free pair of neutral gallium and bismuth atoms, lowest state found, a positive value means Bi is the positive end of the dipole by scalar-relativistic r2SCAN -> dipole moment at a separation of 1.4 Å -0.12 D, dipole moment at a separation of 1.5 Å -0.32 D, dipole moment at a separation of 1.6 Å -0.51 D, dipole moment at a separation of 1.8 Å -0.87 D, dipole moment at a separation of 2 Å -1.16 D, dipole moment at a separation of 2.2 Å -0.32 D
aqueous [Al(C6H5O2)(H2O)4]²⁺, octahedral, singlet, ligand bound by 1 phenolic O and 1 phenolic OH, protonated at coordinated phenolic O; ligand, in any protonation state: catecholate by B3LYP-D4/C-PCM with no outer waters -> oxygen–hydrogen bond length for the most positive hydrogen 0.973 Å, zero point energy E_ZP 527.9 kJ/mol, co-ordination number of the aluminum centre 6
zinc-blende gallium(III) phosphide (#216), H interstitial, ground-state structure at each charge state q by DFT-r2SCAN (remark: not checked against measurements) -> relaxation volume in charge state +1 with the Fermi level at the valence band maximum 11.7 Å^3, relaxation volume in charge state +1 with the Fermi level at the conduction band minimum 8.6 Å^3, dE_f/dε_∥ ((001) biaxial strain, tension positive, charge state +1, E_F = E_VBM) -74 meV/%, strain derivative of the defect formation energy for uniaxial stress along [110] (tensile strain positive), charge state +1, E_F at the VBM, minimum over defect orientations -52 meV/%, upper limit over orientations of the formation energy vs. tensile strain slope, uniaxial stress along [110], charge +1, Fermi energy at the valence band edge -20 meV/%
beta-gallia (#12), Tc substitutional on Ga, 6-fold O-coordinated Ga site, mean distance 2.00 Å, total magnetic moment 2 μB for q = +2 and 3 μB for q = +1 by HISS (remark: the carrier changes its orbital on the way; such barriers missed their lab check, and real ones can be far lower) -> E_b,n (classical, CC diagram, q = +2 before capture) 2.07 eV, electron capture barrier from Marcus theory (initial charge state +2) 2.39 eV